DFT results

At the DFT-PBEsol level, FePt3 (100) [No. 139] (7.7 Å thick) shows a density of states within about 0.2 eV of the Fermi energy of 1.161 states/eV per atom, a spin polarisation near the Fermi level of -31.13 % and a largest local magnetic moment (spin contribution) of 3.196 μ_B. At the mBEEF level, a neutral V_Zn center (site 1 of 2) in Mg3O7Zn4 [No. 12] (42-atom supercell) shows a net spin magnetic moment per cell of 2 μ_B and a largest local magnetic moment (spin contribution) of 0.196 μ_B. According to PET-OMat-S (machine-learned potential), V substituting for Mn in Sc2MnRh5B2 [P4/mbm] (1 in 4) (remark: not the ground state) has a ΔE_sub of -0.16 eV. At the BEEF-vdW level, Al2AuCu3 (001) [No. 141] (23.0 Å thick) shows an electron work function of 4.73 eV. At the DFT-PBEsol level, a neutral Ge_I center (next to 1 Ge and 2 Sr) in a sheet of Ge2I6Sr (27-atom supercell) shows a vertical height h between the lowest and highest atoms of 3.721 angstrom, an average outward displacement of the defect's nearest neighbors of -0.035 angstrom and a largest host-atom relaxation distance of 0.162 angstrom. According to DFT-r2SCAN, Al3As5B2 (100) [No. 44] (7.4 Å thick) has an electron affinity (EA) of 4.65 eV. According to PBEsol+D3(BJ), AlNO2Zn2 (100) [No. 36] (9.5 Å thick) has an ionisation energy of 5.65 eV. According to DFT-PBEsol, Ag3ClSe3Te [No. 160] has a volume of 26.9 A^3/atom. According to mBEEF, β-zinc(II) oxalate has a calculated maximum bandgap in the neighbourhood of the Fermi energy of 3.708 eV and a calculated HOMO-LUMO gap of 3.708 eV. According to DFT-PBEsol, NPdTi2 (11-20) [No. 166] (7.3 Å thick) has an electron work function of 3.56 eV. At the DFT-PBEsol level, Br6GeRbSb (11-20) [No. 149] (10.8 Å thick) shows a calculated smallest valence-to-conduction band gap at the same k-point of 2.248 eV. According to DFT-PBEsol, a Zr_Ti center in CuNi2Ti [No. 59] (1 out of 8) has a density of states within about 0.4 eV of the Fermi energy of 0.557 states/eV per atom. According to PET-OMat-S+D3(BJ) (machine-learned potential), an Al_Ga center (site 1 of 3) in Ga7Te10 [No. 155] (1 out of 14) has a ΔE_sub of 0.00 eV. According to PET-OMat-S (machine-learned potential), GeHgS [No. 156] has an E_form of -0.15 eV/atom. At the MS0 level, AlLaZn3 [No. 107] (remark: doubtful: it includes the strain energy of another functional's geometry) shows an E_form of -0.41 eV/atom. At the MS-PBEl level, Mg2Pd3Zn4 (010) [No. 12] (5.9 Å thick) shows an electron work function of 4.14 eV.